Task: estimate the r2SCAN on r2SCAN+rVV10 geometries result for a surface Mo atom (bonded to 10 Mo, and to Br and Hf of the adsorbate; level with the adsorbate-free surface's top heavy atom; one of 4 alike) beside intact adsorbed HfBr4 on Mo(110) (clean surface) (coverage 0.89 per nm²) (remark: partly dissociated, with a bond stretched by over 18%).
Answer: Bader effective charge of molybdenum in the ground state -0.02 e, Bader charge on core-ionised Mo, counting the hole's positive charge -0.47 e and initial-state Mo 3d5/2 CLS range over like atoms (max − min) 0.31 eV